First-principles data

Within PBEsol on HSE06 geometries, the O–Mg complex (O(i)–Mg(Si)) in 4H-silicon carbide (4H polytype, charge -1, spin 1/2, on the quasi-cubic site of Si, about Cs symmetry, nucleus: C with 1 O at 1.35 Å, 2 Si at 1.81 Å and 1 Mg at 2.34 Å, with the most spin) is found to have an isotropic ¹³C hyperfine coupling a of 52.6 MHz, an axial ¹³C hyperfine coupling b (A∥ = a + 2b) of 56.4 MHz and a net spin on the atom (in its Voronoi cell) of 0.562 electrons.
Within DD-PBE0 on HSE06 geometries, Ga on C's site in C in Fd-3m (charge +1, spin 1, about C3v symmetry, nucleus: C with 3 C at 1.49 to 1.51 Å and 1 Ga at 1.82 Å, with the most spin, mean of 3 alike) (remark: probably depends on the cell's size) is found to have an isotropic ¹³C hyperfine coupling a of 11.3 MHz, an axial ¹³C hyperfine coupling b (A∥ = a + 2b) of 13.7 MHz and a net spin on the atom (in its Voronoi cell) of 0.225 electrons.